GaSb2Se (space group R3m, no. 160), strained +1.8% in shear between [0001] and [11-20]; rev-vdW-DF2; DOS within ~0.2 eV of E_F 0.431 states/eV per atom; average Fermi velocity 6.259 10⁵ m/s; E_strained − E_unstrained -0.066 meV atom⁻¹; shear stress τ 0.022 GPa
LiScPdNi (space group F-43m), on the lattice of MgScPdNi; r2SCAN meta-GGA; DOS within ~0.2 eV of E_F 0.512 states/eV per atom; average Fermi velocity 4.940 10⁵ m/s; largest on-site spin moment 0.001 Bohr magnetons
GaPdSc (space group P63/mmc, no. 194); WC; DOS within ~0.2 eV of E_F 0.451 states/eV per atom
C8H7NS2 (space group P21); rVV10 (remark: doubtful); effective mass of electrons 3.23 mₑ
YbSb2O4I (space group P4/mmm); MACE-MPA-0 (machine-learned potential); Voigt–Reuss–Hill shear modulus 18.26 GPa; isotropic Young's modulus in the Voigt–Reuss–Hill (VRH) scheme 49.63 GPa; single-crystal elastic constant C11 126.5 GPa; single-crystal elastic constant C12 92.23 GPa; single-crystal elastic constant C13 27.15 GPa; single-crystal elastic constant C33 59.24 GPa
LaMg2Li (space group Fm-3m, no. 225); HSE06 hybrid DFT; calculated bandgap 0.00 eV
Ti3ScP2 (space group I4mm, no. 107); r2SCAN meta-GGA; compression modulus 137 GPa
AgPd2Mg (space group P4/mmm, no. 123); HSE06 hybrid DFT (remark: without LO-TO splitting); top zone-centre optical mode 228 cm-1
Sc3Sb2Te (space group P63/mmc, no. 194); MACE-MPA-0 (machine-learned potential) (remark: without LO-TO splitting); top zone-centre optical mode 207 cm-1
Ga2TeSe2 (space group P1, no. 1); GLLB-SC; directional harmonic mean hole mass ⟨1/m_h*⟩⁻¹ 0.371 mₑ
CuInSbSe4 (space group Imma); DFT (PBEsol) (remark: without LO-TO splitting); top zone-centre optical mode 222 cm-1
Pd4RuFe3Sc8 (space group I4/mmm, no. 139), +1% uniaxial deformation along [001], cell otherwise fixed; PET-OMat-S (machine-learned potential); E_strained − E_unstrained 0.811 meV atom⁻¹; axial stress under uniaxial loading (tensile positive) 1.535 GPa